- rhombohedral GaAl4P4As (space group R3m), +1.2% shear, axes [0001] and [11-20]: r2SCAN strong-absorption edge at α = 10 × 10⁴ cm⁻¹ 3.469 eV, reflectance (589 nm) 26.59 %, real refractive index (589 nm) 3.129, k (589 nm) 0.000, real refractive index (193 nm) 1.612, k (193 nm) 3.004
- monoclinic BaAs3 (space group P2_1/c), constrained to the BaP3 lattice: rMS-RPBEl strong-absorption edge at α = 10 × 10⁴ cm⁻¹ 1.489 eV, reflectance (589 nm) 42.77 %, real refractive index (589 nm) 4.157, k (589 nm) 1.569, real refractive index (193 nm) 1.568, k (193 nm) 2.501